{"compound": "non-polar orthorhombic (Pbcn) HfO2 with Mg on 3.12% of the cation sites and Nb on 6.25% of the cation sites", "system": "stress-free, one quasi-random Hf29Nb2MgO64 cell", "method": "r²SCAN", "remark": "not checked against measurements", "minimum pseudocubic lattice parameter [Å]": 4.891, "pseudocubic lattice parameter bpc, with apc ≤ bpc ≤ cpc [Å]": 5.208, "longest cell edge in the pseudocubic setting [Å]": 5.734}
{"compound": "niobium trialuminide", "space_group": "I4/mmm, #139", "system": "D0₂₂ structure, uniaxial compression along [100], other stresses relaxed", "method": "r²SCAN", "interatomic distance of the most elongated Nb-Al neighbor pair at 10% strain in compression [Å]": 2.978}